Relaxed structures from a DFT study of these cases:
- Pt on Si's site with added H near the interface of Si4O5N2 on Si(001)
- Pt on Si's site near the interface of Si4O5N2 on Si(001)

They can include metastable forms and reference structures, such as a clean host or a free molecule. Learned potentials proposed many of the starting structures, and made any amorphous part.

A periodic cell (H6N22O54PtSi153, charge -1, net moment 1 μB), relaxed in HSE06:
236
Lattice="11.5491 0 0 0 11.5491 0 -0.5436 -0.5228 28.8671" pbc="T T T"
O 10.916 7.289 0.16
O 3.294 11.327 0.333
O 0.388 11.361 0.32
Si 10.296 11.424 0.518
Si 9.3 3.835 0.571
O 5.137 6.038 0.606
Si 4.934 11.253 0.628
Si 2.196 3.569 0.659
Si 4.565 7.547 0.672
Si 5.183 3.295 0.831
Si 9.475 7.453 1
Si 2.267 7.598 1.038
Si 1.84 11.361 1.133
Si 9.56 1.794 1.826
O 5.548 8.084 1.852
Si 5.459 5.248 2.046
Si 1.793 5.533 2.034
Si 9.55 9.584 1.97
Si 5.473 1.464 2.134
Si 1.836 1.84 2.239
Si 9.375 5.521 2.222
Si 5.524 9.674 2.298
Si 1.81 9.436 2.395
Si 7.573 1.729 3.262
Si 11.35 1.874 3.421
Si 7.385 5.615 3.413
Si 11.397 5.571 3.427
Si 7.611 9.663 3.395
Si 3.642 5.573 3.516
Si 11.329 9.469 3.528
Si 3.693 1.736 3.639
Si 3.681 9.58 3.752
Si 7.483 3.661 4.726
Si 7.49 7.619 4.705
Si 7.574 -0.052 4.821
Si 11.352 -0.084 4.792
Si 11.345 7.508 4.816
Si 3.691 3.699 4.922
Si 11.367 3.723 4.861
Si 3.689 7.525 4.882
Si 3.632 -0.086 5.063
Si 9.395 7.545 6.138
Si 5.651 -0.105 6.227
Si 9.464 -0.083 6.2
Si 1.733 3.703 6.235
Si 5.639 3.69 6.216
Si 9.395 3.726 6.151
Si 1.723 7.548 6.19
Si 5.634 7.569 6.188
Si 1.655 -0.094 6.261
Si 9.392 5.644 7.544
Si 1.694 9.491 7.535
Si 9.429 9.493 7.506
Si 1.707 1.807 7.613
Si 5.62 1.79 7.594
Si 9.442 1.832 7.562
Si 1.729 5.643 7.581
Si 5.638 5.641 7.557
Si 5.607 9.497 7.551
Si 3.668 1.789 8.91
Si 7.533 1.802 8.941
Si 11.33 5.637 8.918
Si 3.686 5.652 8.914
Si 3.637 9.517 8.864
Si 7.526 9.509 8.911
Si 11.338 9.5 8.898
Si 11.343 1.812 8.955
Si 7.513 5.665 8.968
Si 3.635 7.614 10.244
Si 3.647 -0.131 10.257
Si 7.535 -0.125 10.295
Si 11.353 -0.134 10.288
Si -0.177 3.718 10.311
Si 3.675 3.704 10.268
Si 7.506 3.717 10.293
Si 7.49 7.621 10.31
Si 11.338 7.59 10.251
Si 1.74 -0.158 11.64
Si 5.573 -0.088 11.604
Si 9.428 3.662 11.628
Si 1.707 7.571 11.616
Si 9.441 7.624 11.632
Si 5.521 7.744 11.642
Si 9.449 -0.153 11.68
Si 1.774 3.681 11.663
Si 5.579 3.748 11.651
Si 9.465 5.633 12.855
Si 5.495 5.766 12.873
Si 5.557 1.797 13.002
Si 1.761 5.628 12.979
Si 1.886 9.478 12.99
Si 1.762 1.745 13.053
Si 9.444 1.763 13.051
Si 9.441 9.499 13.089
Si 5.468 9.678 13.101
Si 7.49 5.802 14.048
Si -0.218 5.445 14.251
Si -0.176 1.692 14.428
Si 7.477 1.729 14.37
Si 3.689 1.767 14.448
Si 3.676 5.764 14.375
Si -0.086 9.406 14.359
Pt 3.671 9.331 14.532
Si 7.48 9.642 14.496
Si 7.317 3.867 15.274
Si -0.107 7.363 15.538
Si 7.481 7.562 15.607
Si 3.601 3.807 15.723
Si -0.143 -0.261 15.791
Si 3.828 -0.231 15.754
Si -0.274 3.595 15.816
Si 7.631 -0.018 16.044
Si 3.711 7.533 16.058
Si 9.06 3.861 16.733
Si 5.612 4.426 16.792
Si 9.472 7.085 16.756
Si 1.825 0.111 16.973
H 1.86 1.616 16.966
Si 1.675 6.812 16.972
Si 5.754 6.765 16.997
Si 1.686 4.332 17.056
Si 5.594 -0.059 17.314
Si 9.704 -0.057 17.448
N 9.297 5.426 17.407
O 8.3 2.756 17.765
O 5.397 10.107 18.242
O 6.029 3.921 18.338
O 1.339 7.766 18.282
N 5.658 1.325 18.438
N 9.757 7.63 18.401
O 9.474 10.227 18.447
O 10.249 1.097 18.52
O 1.979 3.662 18.538
O 6.316 6.917 18.539
Si 6.904 2.581 18.595
Si 9.71 6.009 18.938
Si 1.861 -0.082 19.327
Si 9.39 8.934 19.408
O 11.138 5.455 19.47
N 3.57 -0.122 19.623
O 3.421 8.652 19.56
Si 4.438 9.924 19.556
Si 1.817 8.344 19.699
Si 4.548 1.302 19.788
N 1.055 1.454 19.928
Si 7.164 7.049 19.902
Si 10.88 1.294 20.015
Si 1.924 3.009 20.016
N 7.81 8.658 20.021
N 1.202 9.968 20.049
O 7.418 2.297 20.098
N 8.512 5.922 20.136
N 3.483 2.501 20.571
O 1.381 7.083 20.722
O 10.385 9.015 20.744
O 7.555 -0.321 20.831
Si 0.459 5.69 20.82
O 5.41 9.681 20.828
O 10.619 -0.027 20.898
O 10.166 2.465 20.894
O 1.326 4.272 20.96
H 6.18 6.834 20.967
Si 7.014 9.725 21.074
Si 7.052 1.174 21.226
Si -0.087 10.177 21.164
N 5.375 1.155 21.343
Si 9.034 5.632 21.734
N 10.765 5.861 22.04
H 2.917 0.496 22.093
Si 3.884 1.595 22.065
O 8.658 4.138 22.219
Si 9.268 2.648 22.251
O 8.001 1.646 22.447
O 8.107 6.662 22.582
O 7.316 9.242 22.606
O 0.545 10.362 22.664
Si 7.229 7.792 23.317
O 5.641 7.409 23.377
O 3.951 2.036 23.639
O 10.175 2.419 23.563
H 1.307 4.784 23.717
Si 10.961 6.157 23.724
O 10.792 7.74 24.083
Si 1.01 10.879 24.152
N 0.858 5.458 24.32
O 3.232 8.072 24.346
O 2.51 -0.064 24.37
H 7.086 4.368 24.354
O 9.653 5.531 24.471
O 0.051 0.533 24.63
Si 4.714 7.502 24.697
Si 3.585 1.038 24.908
Si 10.489 1.652 24.942
N 7.826 7.742 24.925
N 0.884 9.472 25.119
N 7.118 4.947 25.18
Si 8.387 6.087 25.319
O 4.91 0.261 25.421
O 4.615 6.022 25.386
Si 10.911 8.747 25.351
Si 2.199 8.487 25.546
O 9.789 9.9 25.465
O 9.215 0.907 25.609
N 5.375 8.616 25.83
O 11.003 2.765 25.984
Si 1.348 5.542 25.969
Si 7.055 8.828 26.037
N 7.269 10.55 26.036
O 3.048 1.956 26.128
Si 5.746 5.141 26.178
O 1.816 7.066 26.226
Si 8.899 11.009 26.261
O 2.478 4.465 26.392
Si 5.921 -0.087 26.657
O 10.902 7.904 26.724
O 2.957 9.367 26.655
N 5.102 3.674 26.803
N 8.876 6.164 26.942
Si 3.407 3.289 27.014
N 0.001 5.245 27.006
Si 4.449 9.098 27.181
O 6.466 1.294 27.308
Si -0.401 3.606 27.348
O 6.307 6.027 27.429
Si 10.464 6.507 27.426
O 7.452 8.38 27.552
Si 6.07 2.748 27.939
Si 7.636 6.799 27.947
N 5.088 10.537 27.885
O 9.218 11.015 27.853
O 0.714 2.839 28.215
O 4.368 7.896 28.238
O 9.877 3.585 28.311
O 7.426 3.422 28.494
H 1.21 7.309 28.546
N 3.185 2.996 28.727

A periodic cell (H6N22O54PtSi153, charge -1, net moment 3 μB), relaxed in HSE06:
236
Lattice="11.5491 0 0 0 11.5491 0 -0.5436 -0.5228 28.8671" pbc="T T T"
O 10.914 7.281 0.156
O 3.298 11.315 0.337
O 0.391 11.35 0.321
Si 10.299 11.415 0.521
Si 9.301 3.828 0.571
O 5.147 6.03 0.608
Si 4.939 11.247 0.631
Si 2.196 3.564 0.662
Si 4.571 7.538 0.673
Si 5.18 3.29 0.83
Si 9.475 7.444 1
Si 2.273 7.584 1.04
Si 1.844 11.349 1.134
Si 9.566 1.786 1.829
O 5.557 8.076 1.85
Si 5.465 5.238 2.049
Si 1.799 5.521 2.043
Si 9.557 9.572 1.973
Si 5.479 1.459 2.134
Si 1.844 1.828 2.239
Si 9.382 5.511 2.225
Si 5.533 9.664 2.299
Si 1.816 9.423 2.395
Si 7.58 1.717 3.266
Si 11.36 1.857 3.421
Si 7.392 5.599 3.42
Si 11.403 5.555 3.435
Si 7.618 9.649 3.398
Si 3.65 5.56 3.523
Si 11.338 9.452 3.529
Si 3.7 1.722 3.64
Si 3.689 9.566 3.751
Si 7.494 3.645 4.737
Si 7.499 7.605 4.71
Si 7.583 -0.067 4.824
Si 11.355 7.493 4.822
Si 11.364 11.447 4.793
Si 3.702 3.683 4.926
Si 11.381 3.701 4.866
Si 3.698 7.513 4.887
Si 3.642 11.447 5.063
Si 9.406 7.528 6.143
Si 9.477 -0.105 6.199
Si 1.748 3.682 6.245
Si 5.646 3.67 6.225
Si 9.413 3.697 6.158
Si 1.735 7.531 6.197
Si 5.643 7.554 6.194
Si 5.66 11.425 6.23
Si 1.667 11.434 6.264
Si 9.418 5.62 7.538
Si 1.71 9.473 7.544
Si 9.445 9.477 7.513
Si 1.724 1.781 7.622
Si 5.627 1.766 7.603
Si 9.454 1.798 7.57
Si 1.747 5.626 7.587
Si 5.649 5.624 7.561
Si 5.619 9.48 7.56
Si 3.68 1.75 8.931
Si 7.542 1.762 8.946
Si 3.699 5.637 8.927
Si 7.539 5.627 8.95
Si 11.35 5.627 8.925
Si 3.65 9.496 8.879
Si 7.542 9.489 8.915
Si 11.356 9.485 8.908
Si 11.36 1.783 8.96
Si -0.175 -0.157 10.31
Si 3.661 -0.169 10.296
Si 7.528 -0.156 10.318
Si -0.171 3.697 10.3
Si 3.686 3.678 10.268
Si 7.521 3.683 10.281
Si -0.176 7.581 10.268
Si 3.661 7.6 10.266
Si 7.534 7.577 10.279
Si 9.438 3.647 11.62
Si 1.773 3.662 11.646
Si 5.598 3.688 11.639
Si 9.465 7.612 11.628
Si 5.591 7.681 11.612
Si 1.757 -0.181 11.69
Si 5.575 -0.168 11.664
Si 9.457 -0.16 11.683
Si 1.739 7.577 11.655
Si 9.482 5.619 12.841
Si 5.53 5.709 12.841
Si 5.556 1.753 13.016
Si 1.763 5.602 12.961
Si 1.755 1.749 13.06
Si 9.444 1.759 13.052
Si 1.835 9.464 13.09
Si 5.592 9.532 13.122
Si 9.451 9.495 13.083
Si 7.511 5.783 14.033
Si -0.209 5.446 14.246
Si 3.696 5.694 14.315
Si -0.182 1.706 14.434
Si 7.478 1.723 14.374
Si -0.133 9.42 14.383
Si 3.675 1.801 14.45
Pt 3.712 9.441 14.514
Si 7.543 9.63 14.502
Si 7.327 3.864 15.274
Si -0.113 7.369 15.528
Si 7.521 7.551 15.582
Si 3.607 3.812 15.728
Si -0.177 -0.24 15.803
Si 3.731 -0.134 15.79
Si -0.266 3.614 15.822
Si 3.74 7.5 15.864
Si 7.609 -0.016 16.048
Si 9.063 3.863 16.739
Si 5.617 4.446 16.785
Si 9.484 7.08 16.756
Si 5.772 6.796 16.944
Si 1.708 6.872 16.918
Si 1.757 0.213 17.003
H 1.681 1.712 17.021
Si 1.702 4.371 17.053
Si 5.552 -0.028 17.298
N 9.292 5.428 17.41
Si 9.677 -0.036 17.46
O 8.295 2.764 17.77
O 1.386 7.82 18.235
O 5.365 10.136 18.227
O 6.033 3.949 18.332
N 5.646 1.35 18.437
N 9.754 7.638 18.4
O 9.468 10.239 18.448
O 10.233 1.111 18.535
O 1.978 3.715 18.546
O 6.297 6.966 18.502
Si 6.894 2.6 18.596
Si 9.696 6.017 18.939
Si 1.842 -0.042 19.336
Si 9.383 8.944 19.405
O 11.123 5.461 19.467
N 3.553 -0.093 19.625
O 3.419 8.678 19.576
Si 4.426 9.954 19.554
Si 1.814 8.376 19.677
Si 4.536 1.328 19.788
N 1.041 1.495 19.947
Si 7.142 7.071 19.875
Si 10.868 1.318 20.029
Si 1.917 3.045 20.021
N 7.8 8.675 20.014
N 1.189 9.994 20.035
O 7.402 2.319 20.102
N 8.489 5.937 20.127
N 3.475 2.529 20.573
O 1.358 7.112 20.686
O 10.376 9.031 20.742
O 7.552 -0.299 20.834
Si 0.446 5.716 20.812
O 5.407 9.713 20.819
O 10.618 -0.007 20.911
O 10.146 2.484 20.904
H 6.152 6.849 20.933
O 1.321 4.306 20.967
Si 7.009 9.745 21.07
Si 7.039 1.193 21.229
Si -0.093 10.191 21.161
N 5.361 1.172 21.343
Si 9.017 5.652 21.726
N 10.75 5.884 22.031
H 2.896 0.523 22.09
Si 3.871 1.615 22.065
O 8.644 4.16 22.22
Si 9.249 2.668 22.26
O 7.979 1.669 22.454
O 8.091 6.681 22.571
O 7.305 9.259 22.603
O 0.546 10.358 22.66
Si 7.218 7.809 23.314
O 5.632 7.422 23.374
O 3.947 2.043 23.642
O 10.153 2.434 23.573
H 1.281 4.775 23.71
Si 10.951 6.167 23.717
O 10.787 7.748 24.083
Si 1.005 10.882 24.147
H 7.077 4.375 24.347
N 0.848 5.462 24.31
O 3.226 8.078 24.346
O 2.504 -0.059 24.368
O 9.642 5.541 24.461
O 0.041 0.537 24.612
Si 4.707 7.508 24.696
Si 3.58 1.041 24.908
Si 10.482 1.655 24.942
N 7.818 7.749 24.921
N 0.88 9.479 25.12
N 7.111 4.952 25.175
Si 8.379 6.094 25.313
O 4.904 0.261 25.422
O 4.61 6.026 25.384
Si 10.907 8.752 25.353
Si 2.193 8.491 25.546
O 9.784 9.903 25.467
O 9.213 0.909 25.617
N 5.369 8.618 25.832
O 11.01 2.761 25.984
Si 1.34 5.541 25.961
Si 7.05 8.831 26.04
N 7.266 10.553 26.039
O 3.043 1.956 26.129
Si 5.74 5.144 26.176
O 1.807 7.066 26.217
Si 8.896 11.01 26.266
O 2.471 4.465 26.387
Si 5.916 -0.086 26.658
O 10.899 7.906 26.724
O 2.951 9.363 26.66
N 5.097 3.677 26.802
N 8.871 6.168 26.936
Si 3.402 3.291 27.012
N -0.005 5.244 27
Si 4.444 9.096 27.184
O 6.461 1.295 27.305
Si -0.404 3.605 27.347
O 6.304 6.028 27.427
Si 10.46 6.506 27.422
O 7.447 8.379 27.553
Si 6.066 2.749 27.938
Si 7.633 6.798 27.945
N 5.086 10.535 27.886
O 9.217 11.011 27.858
O 0.707 2.842 28.222
O 4.366 7.893 28.24
O 9.869 3.581 28.302
O 7.422 3.419 28.501
H 1.215 7.288 28.548
N 3.182 2.995 28.726

A periodic cell (H6N22O54PtSi153, charge -2), relaxed in HSE06:
236
Lattice="11.5491 0 0 0 11.5491 0 -0.5436 -0.5228 28.8671" pbc="T T T"
O 10.913 7.285 0.153
O 3.291 11.318 0.329
O 0.386 11.354 0.316
Si 10.294 11.42 0.518
Si 9.3 3.83 0.569
O 5.137 6.033 0.604
Si 4.931 11.248 0.629
Si 2.193 3.568 0.663
Si 4.565 7.542 0.67
Si 5.179 3.293 0.833
Si 9.474 7.449 0.998
Si 2.268 7.593 1.04
Si 1.838 11.355 1.133
Si 9.559 1.789 1.826
O 5.553 8.081 1.844
Si 5.459 5.244 2.048
Si 1.794 5.529 2.038
Si 9.549 9.578 1.971
Si 5.469 1.459 2.131
Si 1.835 1.834 2.239
Si 9.376 5.515 2.221
Si 5.524 9.668 2.3
Si 1.809 9.431 2.397
Si 7.569 1.719 3.261
Si 11.349 1.866 3.423
Si 7.385 5.606 3.414
Si 11.397 5.565 3.429
Si 7.609 9.654 3.398
Si 3.643 5.565 3.521
Si 11.329 9.462 3.53
Si 3.691 1.726 3.641
Si 3.681 9.571 3.754
Si 7.478 3.648 4.725
Si 7.489 7.609 4.709
Si 7.572 -0.06 4.824
Si 11.345 7.5 4.82
Si 11.351 11.457 4.797
Si 3.691 3.689 4.925
Si 11.367 3.716 4.862
Si 3.689 7.517 4.888
Si 3.631 11.454 5.066
Si 9.392 3.712 6.145
Si 9.395 7.534 6.143
Si 9.461 -0.093 6.203
Si 1.734 3.692 6.24
Si 5.637 3.678 6.221
Si 1.723 7.539 6.197
Si 5.633 7.558 6.195
Si 5.649 11.432 6.233
Si 1.654 -0.105 6.268
Si 9.383 5.625 7.537
Si 1.695 9.481 7.545
Si 9.428 9.483 7.512
Si 1.709 1.797 7.621
Si 5.618 1.777 7.602
Si 9.448 1.824 7.562
Si 1.729 5.632 7.587
Si 5.635 5.629 7.564
Si 5.606 9.486 7.561
Si 3.667 1.769 8.926
Si 7.54 1.798 8.937
Si 3.685 5.645 8.927
Si 11.318 5.608 8.907
Si 3.637 9.504 8.879
Si 7.527 9.499 8.919
Si 11.336 9.485 8.906
Si 11.345 1.788 8.964
Si 7.511 5.661 8.974
Si 11.315 7.554 10.232
Si -0.174 -0.154 10.309
Si 3.65 -0.149 10.282
Si 7.548 -0.124 10.289
Si -0.175 3.696 10.316
Si 3.674 3.691 10.276
Si 7.506 3.71 10.295
Si 3.628 7.604 10.266
Si 7.47 7.614 10.326
Si 5.598 -0.077 11.601
Si 9.429 3.65 11.632
Si 1.667 7.523 11.595
Si 9.432 7.614 11.631
Si 9.458 -0.166 11.681
Si 1.775 3.638 11.675
Si 5.581 3.76 11.657
Si 5.511 7.783 11.676
Si 1.755 11.311 11.684
Si 9.456 5.624 12.857
Si 5.481 5.782 12.878
Si 5.563 1.807 13.003
Si 1.754 5.592 12.975
Si 1.89 9.355 13.013
Si 1.784 1.696 13.069
Si 9.453 1.75 13.056
Si 9.445 9.489 13.094
Si 5.477 9.739 13.14
Si 7.479 5.807 14.051
Si -0.225 5.425 14.251
Si -0.088 9.376 14.332
Si -0.165 1.668 14.434
Si 7.484 1.737 14.372
Si 3.661 5.754 14.384
Si 3.713 1.773 14.474
Pt 3.677 9.409 14.523
Si 7.494 9.662 14.479
Si 7.308 3.875 15.283
Si -0.125 7.349 15.532
Si 7.455 7.582 15.6
Si 3.599 3.808 15.719
Si 3.922 -0.208 15.765
Si -0.276 3.577 15.818
Si -0.104 11.254 15.786
Si 7.653 -0.006 16.047
Si 3.642 7.568 15.974
Si 9.057 3.863 16.735
Si 9.451 7.09 16.738
Si 5.599 4.455 16.797
Si 1.88 0.11 16.948
H 1.846 1.617 16.964
Si 1.684 4.331 17.05
Si 1.669 6.801 16.953
Si 5.696 6.808 16.974
Si 5.622 -0.013 17.334
Si 9.731 -0.054 17.43
N 9.291 5.432 17.4
O 8.305 2.779 17.795
O 6.032 3.959 18.348
O 1.348 7.759 18.274
O 5.424 10.147 18.266
N 9.747 7.642 18.388
O 9.482 10.245 18.449
O 10.265 1.104 18.511
N 5.682 1.357 18.48
O 1.985 3.671 18.541
O 6.298 6.954 18.518
Si 6.907 2.623 18.621
Si 9.705 6.023 18.923
Si 1.872 -0.069 19.305
Si 9.391 8.945 19.395
O 11.13 5.468 19.467
N 3.577 -0.103 19.642
O 3.429 8.672 19.556
Si 4.447 9.945 19.557
Si 1.825 8.353 19.679
Si 4.555 1.32 19.805
N 1.063 1.464 19.928
Si 7.154 7.072 19.873
Si 10.89 1.3 20.005
Si 1.926 3.02 20.015
N 7.811 8.677 20.015
N 1.208 9.978 20.031
O 7.415 2.346 20.134
N 8.504 5.94 20.124
N 3.484 2.519 20.586
O 1.384 7.097 20.717
O 10.389 9.022 20.734
O 7.551 -0.298 20.837
Si 0.46 5.706 20.808
O 5.41 9.692 20.84
O 10.629 -0.018 20.897
O 10.172 2.468 20.891
O 1.323 4.287 20.959
H 6.182 6.854 20.951
Si 7.015 9.742 21.068
Si -0.079 10.182 21.145
Si 7.05 1.197 21.237
N 5.374 1.172 21.369
Si 9.031 5.644 21.715
N 10.762 5.875 22.031
H 2.909 0.513 22.105
Si 3.877 1.61 22.074
Si 9.273 2.657 22.243
O 8.667 4.149 22.211
O 8.008 1.655 22.46
O 8.106 6.662 22.583
O 7.321 9.251 22.603
O 0.552 10.357 22.654
Si 7.23 7.8 23.306
O 5.641 7.416 23.372
O 10.178 2.431 23.561
O 3.94 2.047 23.653
H 1.324 4.816 23.694
Si 10.956 6.161 23.713
O 10.784 7.743 24.078
Si 1.009 10.877 24.139
H 7.08 4.378 24.341
N 0.852 5.46 24.313
O 3.231 8.07 24.343
O 2.506 -0.065 24.375
O 9.655 5.534 24.471
O 0.045 0.528 24.617
Si 4.715 7.503 24.692
Si 3.579 1.04 24.911
Si 10.489 1.652 24.932
N 7.822 7.745 24.918
N 0.882 9.471 25.113
N 7.117 4.946 25.174
Si 8.385 6.091 25.309
Si 10.909 8.748 25.346
O 4.905 0.26 25.423
O 4.616 6.022 25.38
Si 2.196 8.486 25.541
O 9.787 9.9 25.466
O 9.214 0.907 25.604
N 5.372 8.616 25.827
O 11.01 2.756 25.983
Si 1.343 5.539 25.962
Si 7.053 8.829 26.032
N 7.267 10.552 26.035
O 3.043 1.951 26.138
Si 5.745 5.14 26.173
O 1.815 7.063 26.221
Si 8.898 11.011 26.259
O 2.475 4.464 26.386
Si 5.917 -0.089 26.658
O 10.902 7.902 26.718
O 2.954 9.364 26.652
N 5.099 3.675 26.801
N 8.872 6.166 26.934
Si 3.403 3.289 27.015
N -0.004 5.242 26.998
Si 4.446 9.094 27.179
O 6.46 1.292 27.308
Si -0.404 3.602 27.344
O 6.306 6.025 27.424
Si 10.461 6.505 27.419
O 7.448 8.378 27.547
Si 6.065 2.747 27.94
Si 7.635 6.798 27.943
N 5.085 10.532 27.884
O 9.217 11.017 27.851
O 0.71 2.842 28.218
O 4.364 7.889 28.232
O 9.87 3.58 28.299
O 7.422 3.419 28.494
H 1.212 7.3 28.547
N 3.181 2.998 28.727

A periodic cell (H7N22O54PtSi153, charge -1, net moment 2 μB), relaxed in r2SCAN:
237
Lattice="11.5491 0 0 0 11.5491 0 -0.5436 -0.5228 28.8671" pbc="T T T"
O 10.91 7.29 0.16
O 0.394 11.348 0.294
O 3.301 11.319 0.317
Si 10.299 11.416 0.498
Si 9.297 3.839 0.567
O 5.145 6.021 0.587
Si 4.569 7.532 0.649
Si 4.944 11.249 0.624
Si 2.194 3.557 0.655
Si 5.194 3.281 0.826
Si 9.466 7.446 1.004
Si 2.269 7.586 1.013
Si 1.844 11.349 1.117
Si 9.558 1.786 1.809
O 5.556 8.071 1.829
Si 5.468 5.235 2.035
Si 1.79 5.524 2.019
Si 9.549 9.578 1.96
Si 5.482 1.453 2.132
Si 1.835 1.823 2.229
Si 9.375 5.513 2.225
Si 5.531 9.66 2.285
Si 1.815 9.421 2.376
Si 7.58 1.717 3.261
Si 11.351 1.855 3.409
Si 7.386 5.602 3.414
Si 11.4 5.556 3.424
Si 7.612 9.65 3.39
Si 3.646 5.557 3.504
Si 11.336 9.453 3.513
Si 3.694 1.72 3.629
Si 3.685 9.562 3.738
Si 7.49 3.646 4.73
Si 7.493 7.606 4.704
Si 7.578 -0.068 4.819
Si 11.351 7.495 4.811
Si 11.359 11.445 4.784
Si 3.695 3.682 4.913
Si 11.376 3.7 4.854
Si 3.694 7.509 4.874
Si 3.637 11.444 5.052
Si 9.402 7.528 6.135
Si 9.472 -0.107 6.193
Si 1.742 3.68 6.234
Si 5.639 3.67 6.215
Si 9.41 3.698 6.152
Si 1.731 7.531 6.188
Si 5.636 7.553 6.186
Si 5.653 11.424 6.224
Si 1.663 11.432 6.256
Si 9.415 5.621 7.534
Si 1.704 9.471 7.538
Si 9.439 9.475 7.508
Si 1.719 1.781 7.614
Si 5.62 1.766 7.596
Si 9.45 1.798 7.564
Si 1.742 5.624 7.578
Si 5.644 5.623 7.555
Si 5.611 9.478 7.554
Si 3.673 1.752 8.926
Si 7.536 1.762 8.941
Si 3.693 5.635 8.921
Si 7.534 5.625 8.946
Si 11.348 5.628 8.921
Si 3.644 9.494 8.876
Si 7.534 9.486 8.91
Si 11.349 9.481 8.904
Si 11.355 1.782 8.956
Si -0.18 -0.158 10.304
Si 3.646 -0.167 10.289
Si 7.522 -0.158 10.313
Si -0.177 3.697 10.297
Si 3.679 3.678 10.267
Si 7.516 3.682 10.281
Si -0.174 7.578 10.269
Si 3.651 7.595 10.263
Si 7.529 7.575 10.278
Si 9.433 3.644 11.622
Si 1.766 3.663 11.647
Si 5.591 3.689 11.64
Si 9.462 7.606 11.626
Si 5.581 7.676 11.609
Si 1.743 -0.197 11.688
Si 5.562 -0.165 11.653
Si 9.453 -0.165 11.677
Si 1.733 7.593 11.662
Si 9.476 5.615 12.849
Si 5.529 5.708 12.851
Si 5.552 1.751 13.017
Si 1.755 5.606 12.962
Si 1.742 1.742 13.052
Si 9.439 1.752 13.051
Si 1.907 9.47 13.116
Si 5.6 9.535 13.107
Si 9.472 9.489 13.079
Si 7.508 5.773 14.052
Si -0.214 5.44 14.254
Si 3.689 5.684 14.32
Si -0.189 1.697 14.438
Si 7.475 1.715 14.377
Si 3.662 1.809 14.442
Si -0.105 9.417 14.362
Si 7.556 9.62 14.48
Pt 3.777 9.44 14.617
Si 7.326 3.846 15.287
Si -0.122 7.373 15.525
Si 7.506 7.553 15.596
Si 3.604 3.806 15.744
H 4.985 9.394 15.68
Si -0.185 -0.258 15.803
Si 3.724 -0.079 15.835
Si -0.27 3.603 15.831
Si 3.731 7.453 15.916
Si 7.604 -0.028 16.048
Si 9.065 3.855 16.751
Si 5.624 4.425 16.806
Si 9.478 7.088 16.763
Si 1.674 6.866 16.941
Si 1.731 0.205 17.027
Si 5.76 6.767 16.965
H 1.643 1.702 17.062
Si 1.693 4.362 17.07
Si 5.554 -0.013 17.316
N 9.287 5.428 17.41
Si 9.673 -0.045 17.465
O 8.312 2.768 17.806
O 1.349 7.828 18.249
O 5.37 10.135 18.235
O 6.044 3.951 18.363
N 9.763 7.635 18.413
O 10.24 1.109 18.534
N 5.664 1.35 18.468
O 6.282 6.951 18.522
O 9.461 10.239 18.469
Si 6.909 2.603 18.63
O 1.981 3.707 18.563
Si 9.699 6.008 18.941
Si 1.84 -0.048 19.357
Si 9.378 8.936 19.419
O 11.13 5.447 19.465
N 3.554 -0.097 19.638
O 3.408 8.673 19.567
Si 4.424 9.946 19.558
Si 1.8 8.375 19.691
Si 4.541 1.323 19.81
Si 7.136 7.054 19.89
Si 10.863 1.32 20.033
N 1.04 1.49 19.968
Si 1.918 3.038 20.04
N 7.793 8.66 20.021
O 7.41 2.328 20.14
N 8.488 5.92 20.128
N 1.18 9.992 20.058
N 3.48 2.528 20.591
O 1.354 7.106 20.698
O 7.551 -0.305 20.823
Si 0.444 5.704 20.819
O 10.363 9.025 20.765
O 5.401 9.699 20.828
O 10.598 -0.003 20.921
O 10.142 2.501 20.895
O 1.322 4.298 20.985
H 6.153 6.828 20.952
Si 7.007 9.739 21.072
Si -0.11 10.194 21.177
Si 7.045 1.183 21.251
N 5.365 1.161 21.371
Si 9.013 5.64 21.729
N 10.746 5.866 22.034
H 2.894 0.526 22.107
Si 3.873 1.616 22.086
O 8.623 4.153 22.235
Si 9.251 2.668 22.262
O 8.001 1.644 22.475
O 8.101 6.683 22.572
O 7.313 9.265 22.61
O 0.531 10.368 22.674
Si 7.228 7.811 23.318
O 5.639 7.42 23.371
O 10.182 2.45 23.56
O 3.937 2.055 23.661
H 1.277 4.754 23.723
Si 10.956 6.159 23.718
O 10.792 7.746 24.07
Si 1.004 10.888 24.16
H 7.073 4.381 24.334
N 0.858 5.463 24.311
O 3.224 8.088 24.337
O 2.512 -0.071 24.378
O 9.65 5.532 24.472
O 0.053 0.553 24.632
Si 4.705 7.51 24.688
Si 3.576 1.04 24.921
Si 10.486 1.671 24.937
N 7.831 7.748 24.924
N 0.875 9.482 25.127
N 7.107 4.95 25.169
Si 8.382 6.086 25.319
Si 10.901 8.755 25.34
O 4.912 0.271 25.422
O 4.596 6.026 25.375
O 9.786 9.917 25.43
Si 2.193 8.501 25.543
O 9.205 0.926 25.596
N 5.374 8.62 25.821
O 11 2.785 25.978
Si 1.347 5.549 25.964
Si 7.056 8.832 26.035
N 7.269 10.554 26.022
O 3.026 1.946 26.145
Si 5.73 5.143 26.167
O 1.81 7.076 26.22
Si 8.897 11.02 26.239
O 2.475 4.468 26.393
Si 5.929 -0.081 26.654
O 10.877 7.914 26.718
O 2.956 9.382 26.652
N 5.094 3.671 26.792
N 8.864 6.156 26.946
Si 3.399 3.286 27.017
N 0.001 5.256 27.007
Si 4.449 9.102 27.172
O 6.488 1.298 27.301
Si -0.396 3.616 27.348
O 6.29 6.034 27.416
Si 10.454 6.511 27.424
O 7.449 8.382 27.553
O 9.224 11.016 27.831
Si 6.076 2.753 27.928
N 5.097 10.538 27.88
Si 7.622 6.796 27.95
O 0.725 2.833 28.196
O 4.368 7.884 28.214
O 9.889 3.594 28.321
O 7.432 3.447 28.471
H 1.207 7.308 28.525
N 3.189 2.988 28.731
